DFT-HSE06 gives Tc on Si's site in alpha-quartz SiO2 (space group P3221) (charge 0, spin 1/2, about C2 symmetry, nucleus: O with 2 Si at 1.62 Å, 3.5 Å from the atom with the most spin, mean of 2 alike) (remark: the ground state is unsure) a smallest-magnitude principal value of the ¹⁷O hyperfine tensor of -0.22 MHz, a ¹⁷O A-tensor eigenvalue of intermediate magnitude of -0.32 MHz, a ¹⁷O principal hyperfine coupling constant (largest in magnitude) of -1.17 MHz and a core-polarisation term of the isotropic ¹⁷O HFCC of 0.09 MHz.

DFT-HSE06 predicts that platinum incorporated on the hafnium sublattice in HfZrO$_{4}$ (space group Pc, monoclinic) (polar orthorhombic phase, Hf and Zr in alternate (001) planes, charge -3, spin 1/2, about C1 symmetry, nucleus: O with 2 Zr at 2.05 to 2.19 Å and 1 Hf at 2.15 Å, 2.64 Å from the atom with the most spin) (remark: this charge is never the stable one) has a smallest-magnitude principal value of the ¹⁷O hyperfine tensor of -23.8 MHz, a ¹⁷O A-tensor eigenvalue of intermediate magnitude of -24.1 MHz, a ¹⁷O principal hyperfine coupling constant (largest in magnitude) of -66.9 MHz and a core-polarisation term of the isotropic ¹⁷O HFCC of 11.7 MHz.